transition state for diffusion of F into the Al-terminated γ-TiAl(110) surface, indices of the four-atom cell, the most weakly bound atom of an adsorbed layer of 10.2 F atoms/nm² (7 per cell), with the others left on the surface, between its most stable site on the surface and that up to 2.15 Å deep by rev-vdW-DF2 (remark: rough, as the saddle is mainly a motion of other atoms) -> vibrational frequency of F in the fixed host (lower of two modes across the path) 248 cm⁻¹, vibrational frequency of F in the fixed host (higher of two modes across the path) 423 cm⁻¹